When Ca₂MgV₂O₇ in Cmc2₁ is calculated with DFT-r2SCAN, the magnetic moment is 0.0 μB per atom. When Fe₂PtNi in P2/m (-1.5% biaxial strain in the (001) plane) is calculated with RPBE, the magnetic moment is 1.6 μB per atom. When VMnFe₄ in P-6m2 is calculated with DFT-r2SCAN (remark: doubtful), the magnetic moment is 1.8 μB per atom. We ran DFT-PBE on RuCoPtNi in Pmmm (on the lattice of FeCoPtNi) and found that its magnetic moment is 0.6 μB per atom. We ran DFT-PBEsol on NiAu in C2/m (-3% biaxial strain in the (100) plane) and found that its magnetic moment is 0.2 μB per atom. When manganese telluride in P6₃/mmc is calculated with AM05, the magnetic moment is 0.0 μB per atom. We ran DFT-PBEsol on VRh₂Sn in I4/mmm (+1% biaxial strain in the (001) plane, other dimensions held) and found that its magnetic moment is 0.3 μB per atom. We ran DFT-r2SCAN on WMn₃Co₄P₄ in Pm and found that its magnetic moment is 0.9 μB per atom.